Calculated properties

crystal, space group, case, method, remark, result
NaYSe2, R-3m, on the lattice of NaYS2, DFT (PBE), -, average distance from each atom to its closest neighbor 2.827 Å; mean Se-site bond distance (CN = 6) 2.842 Å
Si2CN4, Aea2, -, DFT (PBEsol), doubtful, ΔHf -0.70 eV/atom
In3GaTeSe3, Pm, -2.25% biaxial strain in the (001) plane, PET-MAD-S 1.6+D3(BJ) (machine-learned potential), -, energy difference ΔE with respect to the unstrained lattice 8.009 meV atom⁻¹; average of the two in-plane principal stresses (tension taken as positive) -2.021 GPa
cubic Ru2CoSn, Fm-3m, -, SevenNet-l3i5 (machine-learned potential), -, mean atomic volume 14.7 Å³/atom
trigonal Ge2TiO6, P-3m1, using the Hf2TiO6 cell parameters, DFT (LDA), -, theoretical Eg 0.32 eV
cubic FePdAgIn, F-43m, -, AM05, -, DOS at EF 0.767 states/eV per atom; average Fermi velocity 3.725 10⁵ m/s; degree of spin polarisation around EF -58.51 %; maximum local spin moment 3.114 μB
rhombohedral CuInGaO4, R3m, -, DFT (PBE), -, ΔHf -1.30 eV/atom
orthorhombic ordered PbZr0.5Ti0.5O3, Amm2, +1% [010] uniaxial strain, PET-OMat-S (machine-learned potential), -, mean atomic volume 14.3 Å³/atom